Computed values

Ga2GeO5 (C2/c) by GGA-PBEsol -> formation energy -1.79 eV/atom
ordered Nb0.5Ta0.5S1.75Te0.25 (Pm) by r²SCAN -> density of states within about 0.4 eV of the Fermi level 0.598 states/eV per atom